crystal	case	functional	remark	permeation barrier (highest point on the lowest-barrier path through the glass, relative to the free gas) [eV]	diffusion barrier (highest point on the lowest-barrier path through the glass, relative to the lowest-energy site) [eV]
standard-density a-SiO2 network prepared by the bond-switch technique	one triplet O2 molecule, bottleneck of the migration path in one cell (ring of 10 Si, 10 O), centred 2.62 Å from the nearest unperturbed host atom, with a shortest contact of 2.64 Å between O and O	PBE0-D3(BJ) on r²SCAN+rVV10 geometries	the same calculation in r2SCAN+rVV10 missed its lab check on average over such films; the glass is a bond-switching model; the search can miss sites where the gas takes an electron or reacts	0.25	0.48